- Y2Pt2Sn(100) surface [P4/mbm, no. 127], 11.4 Å thick layer: r2SCAN mean NN distance 2.863 Å, extent of the slab's atomic coordinates along the surface normal 9.866 Å, min. internuclear distance 2.811 Å
- Ge3Se2Te(010) surface [P21/m, no. 11], 6.1 Å thick layer: PBEsol mean NN distance 2.531 Å, extent of the slab's atomic coordinates along the surface normal 4.051 Å, min. internuclear distance 2.322 Å
- CuAg3Br2Cl6 [Cm, no. 8]: r2SCAN+D3(BJ) (remark: doubtful: the cells may be in different spin or electronic states, so their differences needn't come from the stated change) mean NN distance 2.393 Å, average bond length from Ag to its 4 closest atoms 2.521 Å, average bond length from Cu to its 4 closest atoms 2.246 Å
- 211 MAX phase Ta2AlC(10-10) surface, 13.3 Å thick layer: r2SCAN mean NN distance 2.311 Å, extent of the slab's atomic coordinates along the surface normal 12.01 Å, min. internuclear distance 2.124 Å
- Mg4Sc5Rh(110) surface [P4/mmm, no. 123], 9.2 Å thick layer: r2SCAN mean NN distance 2.969 Å, extent of the slab's atomic coordinates along the surface normal 6.995 Å, min. internuclear distance 2.578 Å
- Na2TlPO4(100) surface [I-42m, no. 121], 5.6 Å thick layer: HSE06 mean NN distance 1.864 Å, extent of the slab's atomic coordinates along the surface normal 4.683 Å, min. internuclear distance 1.528 Å
- Pt3Au2Cu4(001) surface [C2/m, no. 12], 15.6 Å thick layer: r2SCAN mean NN distance 2.595 Å, extent of the slab's atomic coordinates along the surface normal 14.37 Å, min. internuclear distance 2.508 Å
- TiMoAl4(001) surface [Imma, no. 74], 12.1 Å thick layer: r2SCAN mean NN distance 2.663 Å, extent of the slab's atomic coordinates along the surface normal 10.28 Å, min. internuclear distance 2.609 Å